Compound & System & Method & Remark & Result \\
\hline
unsupported (101) nanosheet comprising 7 cationic layers of m-HfO$_2$ (P21/c) & pristine surface & r2SCAN+rVV10 & not checked against measurements & layer-resolved ECoN averaged over both slab faces, cation layer 1 from the surface 4.8; layer-resolved ECoN averaged over both slab faces, cation layer 2 from the surface 5.9; layer-resolved ECoN averaged over both slab faces, cation layer 3 from the surface 6.7; layer-resolved ECoN averaged over both slab faces, cation layer 4 from the surface 6.5 \\
densified non-crystalline SiO$_2$ & one HF molecule, diffusion bottleneck of a single cell, in an Si10O10 ring, centered 1.9 Å from the closest atom of the guest-free glass, closest contact d(H–O) = 1.55 Å & r2SCAN+rVV10 & not checked against measurements; the glass is a bond-switching model; a lower path may be missing & percolation barrier for permeation through the glass, measured from the free gas 0.53 eV; E$_{TS}$ − E$_{min}$ for diffusion (TS: highest point of the easiest path through the glass, min: lowest-energy site) 0.99 eV; zero-point vibrational energy correction to the permeation barrier height 0.09 eV \\